Simulation summary

With DD-r2SCANH with spin-orbit coupling, we obtain for TlIF [C2/m] an excess of the smallest direct bandgap over the fundamental bandgap at the DD-r2SCANH level of 0.00 eV.

Calculations on Na4BaTe2 [R3m] with r2SCAN+rVV10 yield a lowest plasma energy E_p over electric-field directions of 0.04 eV, a total solar absorptance of a smooth, flat surface of 67 %, a localised surface plasmon Q factor (−ε_1/ε_2) for 1550 nm light of 1.74, a power reflection coefficient at 1550 nm of 70 %, a visible light transmittance of a film 10 nm thick of 84 % and an absolute reflectance anisotropy between polarizations at 1550 nm of 60 points.

Calculations on Rh2UO6 [P-31m] with HSE06 hybrid DFT yield a computed band gap E_g of 1.63 eV.

With r2SCAN meta-GGA, we obtain for CaSb2S4 [R-3m] an electron effective mass in the lightest direction of 0.23 m_e, a heaviest principal electron mass of 18.54 m_e, an electron density-of-states effective mass of 0.63 m_e, a splitting between the lowest and next conduction bands at the conduction band minimum of 0.36 eV, a minimum CB to CB+1 separation ΔE_min around the CBM of 0.26 eV and a hole effective mass in the lightest direction of 0.81 m_e.